* CaPbP2 in I-42d: PBEsol (remark: doubtful: it relaxed to a cell whose proportions differ from the given one's by over 8%) formation energy -0.2 eV/atom
* Ti2CdAu in P21/m, 2 + 2 superlattice: r²SCAN formation energy -0.3 eV/atom
* V2GaC in P63/mmc: PBEsol formation energy -0.6 eV/atom
* AuInGeSe2S2 in C2, 1 + 1 superlattice: LDA (remark: doubtful: it includes the strain energy of another functional's geometry) formation energy -0.3 eV/atom
* HfZrNi2Ge4 in P4mm: PBEsol formation energy -0.6 eV/atom
* Mn4Fe2Pb3Ge3 in Pmmm, 1 + 1 superlattice: PET-OMat-S (machine-learned potential) formation energy 0.1 eV/atom
* Mo2FeCoIr4 in Pmmm, 1 + 1 superlattice: rVV10 (remark: doubtful: it includes the strain energy of another functional's geometry) formation energy -0.1 eV/atom
* Nb5RuSiGe in Pmm2, 1 + 1 superlattice: r²SCAN formation energy -0.5 eV/atom
* CoCu2 in Cmcm: HSE06 (remark: doubtful: it includes the strain energy of another functional's geometry) formation energy 0.1 eV/atom
* Sc6SiGeS4 in Pmmm, 1 + 1 superlattice: HSE06 formation energy -1.7 eV/atom
* Ir2Sn2SeS in Pc, 2 + 2 superlattice: PET-OMat-S (machine-learned potential) formation energy -0.4 eV/atom
* IrCo2Ni2 in P4/n, 2 + 2 superlattice: PBEsol formation energy 0.0 eV/atom
* GdLuTi4Ir4 in P4/mmm, 1 + 1 superlattice: HSE06 (remark: doubtful: it includes the strain energy of another functional's geometry) formation energy -0.9 eV/atom
* TbYCuInC in Pmmm, 1 + 1 superlattice: SevenNet-0 (machine-learned potential) formation energy -0.3 eV/atom
* chalcopyrite MgSiP2: SCAN+rVV10 formation energy -0.5 eV/atom
* BaLaLuO2 in Pmmn, 2 + 2 superlattice: r²SCAN formation energy -2.4 eV/atom